Simulation summary

adsorbed H2S on a fluorinated wz-ZnO (10-10) surface carrying 11.9 F atoms per nm², coverage 0.75 per nm², intact by r2SCAN+rVV10 (remark: the surface is metastable, as it has a lower form; a bond of the surface opens) → length of the shortest adsorbate-to-surface S-Zn bond 2.36 Å, closest H···F hydrogen-bonding contact, adsorbate S-H as donor 1.95 Å, largest Δd(S-H) on adsorption 0.023 Å